DFT results

When C2 Nb1 Si1 (space group #160) (+1.5% uniaxial strain along [1-100]) is calculated with DFT-PBEsol, the DOS near E_F (about ±0.2 eV) is 0.446 states/eV per atom, the mean Fermi velocity ⟨v_F⟩ is 3.478 10⁵ m/s, the strain energy is 2.373 meV atom⁻¹ and the uniaxial stress σ (positive in tension) is 4.702 GPa.
When silver aluminate (space group #107) (at 8 GPa) is calculated with optB88-vdW, the DOS near E_F (about ±0.2 eV) is 0.228 states/eV per atom and the mean Fermi velocity ⟨v_F⟩ is 3.306 10⁵ m/s.
When B2 PdAl (space group Pm-3m) (-0.5% biaxial strain in the (110) plane) is calculated with DFT-PBE, the DOS near E_F (about ±0.2 eV) is 0.320 states/eV per atom, the mean Fermi velocity ⟨v_F⟩ is 10.41 10⁵ m/s, the strain energy is 0.582 meV atom⁻¹ and the mean in-plane stress (negative in compression) is -1.296 GPa.
We ran DFT-PBEsol on C1 Ge1 Sn2 (space group #8) and found that its DOS near E_F (about ±0.2 eV) is 0.079 states/eV per atom.
We ran WC on rocksalt scandium monosulfide (space group #225) (-1% biaxial strain in the (001) plane) and found that its DOS near E_F (about ±0.2 eV) is 0.495 states/eV per atom, its mean Fermi velocity ⟨v_F⟩ is 7.632 10⁵ m/s, its strain energy is 3.313 meV atom⁻¹ and its mean in-plane stress (negative in compression) is -3.120 GPa.
We ran DFT-r2SCAN on B2 NiAl (space group Pm-3m) (at 1.5 GPa) and found that its DOS near E_F (about ±0.2 eV) is 0.403 states/eV per atom and its mean Fermi velocity ⟨v_F⟩ is 7.132 10⁵ m/s.
We ran vdW-DF-cx on LaAuCdCu (space group F-43m) (at 6 GPa) and found that its DOS near E_F (about ±0.2 eV) is 0.836 states/eV per atom and its mean Fermi velocity ⟨v_F⟩ is 4.703 10⁵ m/s.
We ran DFT (LDA) on LaAgPbSb (space group P4/nmm) and found that its DOS near E_F (about ±0.2 eV) is 0.514 states/eV per atom.
When Al1 Cr1 N2 W2 (space group #99) (-1% biaxial strain in the (001) plane) is calculated with DFT-PBEsol, the DOS near E_F (about ±0.2 eV) is 0.599 states/eV per atom, the strain energy is 2.859 meV atom⁻¹ and the mean in-plane stress (negative in compression) is -4.211 GPa.
We ran DFT (LDA) on AlB2-type HfB2 (space group P6/mmm) and found that its DOS near E_F (about ±0.2 eV) is 0.092 states/eV per atom.
We ran TPSS on Ti2Si3C3Sn2 (space group R3m) and found that its DOS near E_F (about ±0.2 eV) is 0.464 states/eV per atom, its spin polarization near E_F is 4.90 % and its maximum spin magnetic moment on a single atom is 0.464 μB.
When GePbCSn (space group R3m) is calculated with rev-vdW-DF2, the DOS near E_F (about ±0.2 eV) is 0.212 states/eV per atom and the mean Fermi velocity ⟨v_F⟩ is 4.956 10⁵ m/s.
When Mo1 Re1 S4 (space group #187) is calculated with vdW-DF-cx, the DOS near E_F (about ±0.2 eV) is 0.613 states/eV per atom.
When a sheet of Re1 S4 W1 (-1% uniaxial strain along a shortest lattice vector) is calculated with DFT (LDA), the DOS near E_F (about ±0.2 eV) is 0.433 states/eV per atom, the strain energy is 1.107 meV atom⁻¹ and the uniaxial stress (tension positive) is -1.176 N/m.
We ran DFT-PBE on N1 Ni3 Zn1 (space group #221) and found that its DOS near E_F (about ±0.2 eV) is 0.675 states/eV per atom.
When Ge1 Si1 Ti1 (space group #43) (+1.6% biaxial strain in the (001) plane, other dimensions held) is calculated with DFT-PBEsol, the DOS near E_F (about ±0.2 eV) is 0.377 states/eV per atom, the strain energy is 8.541 meV atom⁻¹ and the mean in-plane stress (negative in compression) is 6.184 GPa.